According to ωB97M-V/SMD//B3LYP-D4 with no outer waters and a literature proton hydration energy, the aqueous equilibrium [Ti(OH)4(H2O)2] + HSO3⁻ + H⁺ ⇌ [Ti(SO3)(OH)2(H2O)2] + 2 H2O (ligand, in any protonation state: sulfite) (remark: not checked against measurements, and ωB97M-V/SMD's mean absolute error on binding constants is 8.1 log units) has a log_10 K (25 °C) of 8.7 and a standard molar Gibbs energy of reaction at 25 °C of -49.4 kJ/mol.
At the LC-ωPBE-D3(BJ)/SMD//B3LYP-D4 with no outer waters and a literature proton hydration energy level, the formation of [WO2Cl2(OH)2]²⁻ from [WO2Cl(OH)3]²⁻, Cl⁻ and H⁺ in aqueous solution with release of H2O (remark: not checked against measurements, and ωB97M-V/SMD's mean absolute error on binding constants is 8.1 log units) shows a log_10 K (25 °C) of 12.3.
According to ωB97M-V/SMD//B3LYP-D4 with no outer waters, the aqueous equilibrium [WO3(OH)]⁻ + H2O2 ⇌ [WO2(O2)(OH)]⁻ + H2O (ligand, in any protonation state: peroxide) (remark: not checked against measurements, and ωB97M-V/SMD's mean absolute error on binding constants is 8.1 log units) has a log_10 K (25 °C) of 4.5 and a standard molar Gibbs energy of reaction at 25 °C of -25.9 kJ/mol.
At the PBE0-D3(BJ)/SMD//B3LYP-D4 with 12 explicit outer waters level, the aqueous equilibrium [VO(OH)3] + C6H6O2 ⇌ [VO(C6H5O2)(OH)2] + H2O (ligand, in any protonation state: catecholate) (remark: not checked against measurements, and ωB97M-V/SMD's mean absolute error on binding constants is 1.8 log units) shows a log_10 K (25 °C) of 0.7.
At the r²SCAN-D4/SMD//B3LYP-D4 with no outer waters level, the aqueous equilibrium [WO3(OH)]⁻ + C3H4O4 ⇌ [WO2(C3H2O4)(OH)(H2O)]⁻ (ligand, in any protonation state: malonate) (remark: not checked against measurements, and ωB97M-V/SMD's mean absolute error on binding constants is 8.1 log units) shows a log_10 K (25 °C) of 5.1.
According to r²SCAN-D4/SMD//B3LYP-D4 with no outer waters, the aqueous ligand substitution [Si(H2SiO4)(OH)3]⁻ + H4SiO4 → [Si(H2SiO4)(H3SiO4)(OH)2]⁻ + H2O (ligand, in any protonation state: silicate) (remark: not checked against measurements, and ωB97M-V/SMD's mean absolute error on binding constants is 8.1 log units) has a log_10 K (25 °C) of 5.0.
According to ωB97M-V/SMD//B3LYP-D4 with 12 explicit outer waters, the reaction [Ti(OH)4(H2O)2] + H2PO2⁻ + H⁺ ⇌ [Ti(H2PO2)(OH)3(H2O)2] + H2O in aqueous solution (ligand, in any protonation state: hypophosphite) (remark: not checked against measurements, and ωB97M-V/SMD's mean absolute error on binding constants is 1.8 log units) has a log_10 K (25 °C) of 9.5 and a standard molar Gibbs energy of reaction at 25 °C of -54.2 kJ/mol.
At the ωB97M-V/SMD//B3LYP-D4 with 12 explicit outer waters plus a DLPNO-CCSD(T) correction found without them level, the aqueous ligand substitution [SbF3(OH)3]⁻ + HF → [SbF4(OH)2]⁻ + H2O (remark: not checked against measurements, and ωB97M-V/SMD's mean absolute error on binding constants is 1.8 log units) shows a log_10 K (25 °C) of 1.7.